DFT results

1. NaTl2ScI6 [Fm-3m]: r2SCAN formation energy -1.1 eV/atom
2. PbHfF6 (lead hafnium fluoride) [Cmme, No. 67]: r2SCAN magnetic moment 0.0 μB/atom
3. Ta2WRu intermetallic [Fm-3m, No. 225]: r2SCAN width of the hyperbolic range of photon energy 0.00 eV, chroma C* 6, lightness L* 84, redness a* 0.00, yellowness b* 6, least plasma energy over polarisations 3.85 eV
4. LiZr3N4 (lithium zirconium nitride) [Pm-3m, No. 221]: r2SCAN density 6.10 g/cm³, energy above competing phases 43 meV/atom, cohesive energy 6.46 eV/atom, states at Fermi level 0.13 per eV per atom
5. TlPdTe [P213]: r2SCAN formation energy -0.3 eV/atom
6. Li2PtP (lithium platinum phosphide) [R3m, No. 160]: r2SCAN volume 15 Å³/atom
7. RbGaO2 (rubidium gallium oxide) [Pbca, No. 61]: r2SCAN density 4.80 g/cm³, energy above competing phases -84 meV/atom, cohesive energy 4.33 eV/atom
8. KNaAu2H6 (potassium sodium gold hydride) [Cmme, No. 67]: r2SCAN density 5.88 g/cm³, energy above competing phases 37 meV/atom, cohesive energy 2.46 eV/atom